Task: estimate the PET-OMAD-S (machine-learned potential) result for Y2TaNbO8 (space group P2).
Answer: volume 12 Å³ per atom

Q: What does MACE-MPA-0 (machine-learned potential) give for SnZrSe$_4$ (space group Imma)?
A: The volume is 28 Å³ per atom.

Task: estimate the HSE03 result for a 2D sheet of WSSe (-2% biaxial strain in its plane) (remark: doubtful).
Answer: electron affinity 3.2 eV

Task: estimate the HSE06@PBE result for α-lithium metaaluminate (space group R$\bar{3}$m).
Answer: theoretical band gap 8.0 eV

Q: What does WC give for Ga$_2$CaAs$_2$ (space group P2$_1$/c) (on the lattice of BaGa2As2)?
A: The theoretical band gap is 0.8 eV.

Q: What does PBE give for Pd$_2$V$_3$TaC (space group Fd$\bar{3}$m)?
A: The volume is 14 Å³ per atom.

Q: What does SevenNet-0 (machine-learned potential) give for La$_3$Si$_2$ (space group P4/mbm) (-1.5% biaxial strain in the (110) plane)?
A: The volume is 28 Å³ per atom.

Q: What does PBEsol give for CrFeSi$_2$ (space group P2$_1$) (+1.5% uniaxial strain along [100])?
A: The net moment is 0.2 μB per atom.